Compound	Space group	System	Method	Remark	Result
HgBeZn2S2Se2	P2	+1.5% shear strain between [001] and [010]	evGW@r²SCAN	-	calculated band gap Eg 2.43 eV
AcSBr	P4/nmm	+2.4% uniaxial strain along [001], other dimensions held	PBEsol	-	ε(0) 13.1
lutetium copper oxide (LuCuO2)	R-3m	-	MACE-MPA-0 (machine-learned potential)	-	compression modulus 130 GPa
LiBa2SbO	P4/mmm	-	PBEsol	-	compression modulus 45 GPa
TaIr5 intermetallic	C2/m	-	r2SCAN	-	crystal density 21.52 g/cc; average nearest-neighbor distance ⟨dNN⟩ 2.729 Å; cell length a 8.715 Å; lattice parameter b 3.887 Å; lattice constant c 5.484 Å; lattice angle β of the conventional cell 108.4 °
HfGeO4	Cmmm	+2% biaxial strain in the (001) plane	HSE06	-	calculated band gap Eg 3.30 eV
LaSeAt	R-3m	-	r²SCAN+D3(BJ)	-	mean atomic volume 38.9 Å^3/atom
lead cadmium tin selenide (PbCdSn2Se4)	C2/m	+1.5% biaxial strain in the (010) plane	r2SCAN	-	E(ε) − E(0) 3.033 meV atom⁻¹; ⟨σ∥⟩ (tension positive) 1.157 GPa
SrMo2Si2C	P4/mmm	-	r2SCAN	-	DOS near EF (about ±0.4 eV) 0.422 states/eV per atom
zinc phosphide (ZnP2)	P63/mmc	-	WC	doubtful	DOS near EF (about ±0.2 eV) 0.339 states/eV per atom
Ca3GeN3	R-3	-	r2SCAN	without LO-TO splitting	highest optical phonon frequency at Γ 653 cm-1
Si3C	P-3m1	+2% uniaxial strain along [11-20]	HSE06	-	mean atomic volume 14.8 Å^3/atom